amorphous In-Zn oxide (In:Zn = 5:1), O atom (bonded to 4 In at 2.12 to 2.38 Å), defect-free, quenched sample 6; LAK on r²SCAN geometries (remark: such values missed their lab check; a learned potential made the glass); quadrupole coupling C_Q of ¹⁷O -1.98 MHz
amorphous oxide of In and Ga in the atomic ratio 1:2, O atom (bonded to 1 In and 2 Ga; 3.77 Å from the defect) at an O vacancy with one H 4.3 Å away (charge +1; as H on metal; the missing O was bonded to 1 In and 2 Ga; the metals nearest to the vacant site are Ga at 1.9 Å, In at 2.0 Å, Ga at 2.3 Å, In at 2.9 Å and Ga at 3.5 Å); HSE06 on r²SCAN geometries (remark: such values missed their lab check; a learned potential made the glass); quadrupole coupling C_Q of ¹⁷O 4.22 MHz
In-Ga-Zn oxide (amorphous, 2:3:1 metal atomic ratio), O atom (bonded to 3 In and 1 Ga; to 2 In and 1 Ga without the defect; 3.76 Å from the defect) at interstitial H (charge -1; as a hydroxyl; nearest metals Ga at 2.3 Å, Zn at 2.5 Å, In at 2.6 Å, Ga at 3.1 Å and In at 3.1 Å); LAK on r²SCAN geometries (remark: such values missed their lab check; a learned potential made the glass; metals trap two of the electrons, and in HSE06 such forms are almost never as stable as charge +1; includes a lasting rearrangement of the glass); quadrupole coupling C_Q of ¹⁷O 2.80 MHz
amorphous oxide of Ga and Zn in the atomic ratio 1:1, O atom (bonded to 2 Ga and 1 Zn; 3.18 Å from the defect) at an O vacancy (charge 0; the missing O was bonded to 1 Ga and 2 Zn; nearest metals Ga at 1.4 Å, Zn at 1.5 Å, Zn at 1.8 Å, Ga at 3.3 Å and Ga at 3.4 Å); r²SCAN (remark: such values missed their lab check; a learned potential made the glass); quadrupole coupling C_Q of ¹⁷O 4.14 MHz; field-gradient asymmetry η 0.62
amorphous In-Zn oxide (In:Zn = 1:1), O atom (bonded to 3 In and 1 Zn; 2.88 Å from the defect) at interstitial H (charge +1; as a hydroxyl; nearest metals In at 2.6 Å, Zn at 2.6 Å, In at 2.6 Å, In at 2.7 Å and In at 3.2 Å); r²SCAN (remark: such values missed their lab check; a learned potential made the glass); quadrupole coupling C_Q of ¹⁷O -2.75 MHz; field-gradient asymmetry η 0.11
amorphous oxide of In and Ga in the atomic ratio 3:1, O atom (bonded to 3 In and 1 Ga; 3.03 Å from the defect) at an O vacancy holding two H (charge 0; as two H on metals; the missing O was bonded to 2 In and 2 Ga; nearest metals Ga at 1.8 Å, In at 2.3 Å, Ga at 2.5 Å, In at 2.6 Å and Ga at 3.5 Å); r²SCAN (remark: such values missed their lab check; a learned potential made the glass); quadrupole coupling C_Q of ¹⁷O 3.33 MHz; field-gradient asymmetry η 0.66
amorphous oxide of Ga and Zn in the atomic ratio 2:1, O atom (bonded to 2 Ga and 1 Zn; 2.81 Å from the defect) at an O vacancy with one H 3.0 Å away (charge -1; as H on metal; the missing O was bonded to 2 Ga and 2 Zn; the metals nearest to the vacant site are Ga at 1.1 Å, Ga at 1.7 Å, Zn at 2.5 Å, Ga at 3.2 Å and Zn at 3.4 Å); LAK on r²SCAN geometries (remark: such values missed their lab check; a learned potential made the glass; metals trap two of the electrons; includes a lasting rearrangement of the glass); quadrupole coupling C_Q of ¹⁷O 4.78 MHz
In-Ga-Zn oxide (amorphous, 2:1:2 metal atomic ratio), O atom (bonded to 1 In and 3 Zn; 3.64 Å from the defect) at an O vacancy holding one H (charge +1; as H on metal; the missing O was bonded to 2 Ga and 1 Zn; nearest metals Ga at 1.7 Å, Zn at 2.1 Å, Ga at 2.8 Å, Zn at 2.9 Å and In at 3.4 Å); r²SCAN (remark: such values missed their lab check; a learned potential made the glass; includes a lasting rearrangement of the glass); quadrupole coupling C_Q of ¹⁷O 2.40 MHz; field-gradient asymmetry η 0.77
low-density amorphous structure of InGaZnO4 at 4.75 grams per cubic centimetre, O atom (bonded to 2 Ga and 1 Zn; 3.60 Å from the defect) at an O vacancy (charge +2; the missing O was bonded to 1 In and 3 Zn; nearest metals Zn at 2.0 Å, Zn at 2.5 Å, In at 2.5 Å, Zn at 2.9 Å and Zn at 3.2 Å); LAK on r²SCAN geometries (remark: such values missed their lab check; a learned potential made the glass); quadrupole coupling C_Q of ¹⁷O 4.60 MHz
amorphous oxide of Ga and Zn in the atomic ratio 5:1, O atom (bonded to 2 Ga and 2 Zn at 1.90 to 2.07 Å), pristine structure from quench run 6; LAK on r²SCAN geometries (remark: such values missed their lab check; a learned potential made the glass); quadrupole coupling C_Q of ¹⁷O 1.42 MHz
In-Ga-Zn oxide (amorphous, 2:1:3 metal atomic ratio), O atom (bonded to 3 In and 1 Zn at 2.07 to 2.36 Å), pristine structure from quench run 3; LAK on r²SCAN geometries (remark: such values missed their lab check; a learned potential made the glass); quadrupole coupling C_Q of ¹⁷O 2.52 MHz
In-Ga-Zn oxide (amorphous, 1:4:1 metal atomic ratio), O atom (bonded to 2 Ga and 2 Zn; 2.94 Å from the defect) at an O vacancy (charge 0; the missing O was bonded to 1 In, 2 Ga and 1 Zn; nearest metals Ga at 1.5 Å, Zn at 1.8 Å, In at 2.3 Å, Ga at 2.8 Å and Zn at 3.1 Å); HSE06 on r²SCAN geometries (remark: such values missed their lab check; a learned potential made the glass); quadrupole coupling C_Q of ¹⁷O 4.69 MHz
In-Ga-Zn oxide (amorphous, 1:1:4 metal atomic ratio), O atom (bonded to 4 Zn; 3.14 Å from the defect) at an O vacancy with one H 4.2 Å away (charge -1; as H on metal; the missing O was bonded to 4 Zn; the metals nearest to the vacant site are Zn at 1.5 Å, Zn at 1.7 Å, In at 2.1 Å, Zn at 2.7 Å and Zn at 3.3 Å); HSE06 on r²SCAN geometries (remark: such values missed their lab check; a learned potential made the glass; it may ionize in a larger cell; metals trap two of the electrons, and in HSE06 such forms are almost never as stable as charge +1); quadrupole coupling C_Q of ¹⁷O -2.44 MHz
amorphous Ga-Zn oxide (Ga:Zn = 1:2), O atom (bonded to 1 Ga and 3 Zn at 1.88 to 2.05 Å), defect-free, quenched sample 4; r²SCAN with semicore states (remark: such values missed their lab check; a learned potential made the glass); quadrupole coupling C_Q of ¹⁷O 1.80 MHz
amorphous In-Zn oxide (In:Zn = 2:1), O atom (bonded to 3 In and 1 Zn; 2.67 Å from the defect) at interstitial H (charge -1; as H on metal; nearest metals In at 1.8 Å, Zn at 2.2 Å, Zn at 2.5 Å, In at 2.7 Å and In at 3.0 Å); HSE06 on r²SCAN geometries (remark: such values missed their lab check; a learned potential made the glass; usually not the lowest form at this charge; includes a lasting rearrangement of the glass); quadrupole coupling C_Q of ¹⁷O 2.72 MHz
amorphous oxide of In and Zn in the atomic ratio 1:2, O atom (bonded to 1 In and 3 Zn; 2.74 Å from the defect) at an O vacancy holding one H (charge -1; as H on metal; the missing O was bonded to 4 Zn; nearest metals Zn at 1.8 Å, Zn at 1.8 Å, Zn at 2.0 Å, Zn at 2.1 Å and Zn at 2.9 Å); r²SCAN (remark: such values missed their lab check; a learned potential made the glass; it may ionize in a larger cell; metals trap two of the electrons, and in HSE06 such forms are almost never as stable as charge +1); quadrupole coupling C_Q of ¹⁷O 1.41 MHz; field-gradient asymmetry η 0.68
amorphous In-Ga oxide (In:Ga = 2:1), O atom (bonded to 3 In and 1 Ga at 2.12 to 2.34 Å), defect-free, quenched sample 3; LAK on r²SCAN geometries (remark: such values missed their lab check; a learned potential made the glass); quadrupole coupling C_Q of ¹⁷O -1.15 MHz
amorphous oxide of Ga and Zn in the atomic ratio 1:5, O atom (bonded to 4 Zn; 3.58 Å from the defect) at interstitial H (charge -1; as H on metal; nearest metals Zn at 1.6 Å, Zn at 1.7 Å, Zn at 2.5 Å, Zn at 3.0 Å and Ga at 3.0 Å); LAK on r²SCAN geometries (remark: such values missed their lab check; a learned potential made the glass; usually not the lowest form at this charge; includes a lasting rearrangement of the glass); quadrupole coupling C_Q of ¹⁷O 2.78 MHz
amorphous oxide of In and Ga in the atomic ratio 1:5, O atom (bonded to 3 Ga; 3.27 Å from the defect) at an O vacancy holding one H (charge +1; as H on metal; the missing O was bonded to 1 In and 2 Ga; nearest metals Ga at 1.7 Å, Ga at 1.8 Å, In at 2.6 Å, Ga at 3.3 Å and In at 3.7 Å); HSE06 on r²SCAN geometries (remark: such values missed their lab check; a learned potential made the glass); quadrupole coupling C_Q of ¹⁷O 5.74 MHz
In-Ga-Zn oxide (amorphous, 5:1:6 metal atomic ratio), O atom (bonded to 1 In, 1 Ga and 1 Zn; 3.83 Å from the defect) at an O vacancy (charge +2; the missing O was bonded to 2 In and 2 Zn; nearest metals Zn at 2.1 Å, In at 2.2 Å, In at 2.6 Å, Zn at 2.8 Å and Zn at 3.1 Å); r²SCAN (remark: such values missed their lab check; a learned potential made the glass); quadrupole coupling C_Q of ¹⁷O 5.01 MHz; field-gradient asymmetry η 0.43
amorphous oxide of In and Zn in the atomic ratio 1:3, O atom (bonded to 4 Zn at 1.99 to 2.17 Å), pristine structure from quench run 5; LAK on r²SCAN geometries (remark: such values missed their lab check; a learned potential made the glass); quadrupole coupling C_Q of ¹⁷O -2.67 MHz
amorphous In-Ga-Zn oxide (In:Ga:Zn = 3:2:1), O atom (bonded to 1 In, 1 Ga and 2 Zn; to 1 Ga and 2 Zn without the defect; 3.68 Å from the defect) at an O vacancy (charge 0; the missing O was bonded to 1 In, 1 Ga and 2 Zn; nearest metals Ga at 1.7 Å, Zn at 2.0 Å, In at 2.4 Å, Zn at 2.5 Å and Ga at 3.2 Å); HSE06 on r²SCAN geometries (remark: such values missed their lab check; a learned potential made the glass); quadrupole coupling C_Q of ¹⁷O 3.71 MHz
In-Ga-Zn oxide (amorphous, 3:1:1 metal atomic ratio), O atom (bonded to 1 Ga and 2 Zn; 3.18 Å from the defect) at an O vacancy with one H 2.2 Å away (charge -1; as H on metal; the missing O was bonded to 2 In and 1 Zn; the metals nearest to the vacant site are In at 1.6 Å, Zn at 1.7 Å, In at 2.4 Å, Ga at 3.3 Å and In at 3.5 Å); HSE06 on r²SCAN geometries (remark: such values missed their lab check; a learned potential made the glass; it may ionize in a larger cell; metals trap two of the electrons, and in HSE06 such forms are almost never as stable as charge +1); quadrupole coupling C_Q of ¹⁷O 4.36 MHz
In-Ga-Zn oxide (amorphous, 5:1:3 metal atomic ratio), O atom (bonded to 1 In, 1 Ga and 2 Zn; 2.69 Å from the defect) at an O vacancy holding one H (charge +1; as H on metal; the missing O was bonded to 2 In and 2 Zn; nearest metals Zn at 1.8 Å, In at 2.2 Å, In at 2.2 Å, Zn at 2.9 Å and Zn at 3.5 Å); HSE06 on r²SCAN geometries (remark: such values missed their lab check; a learned potential made the glass); quadrupole coupling C_Q of ¹⁷O 1.92 MHz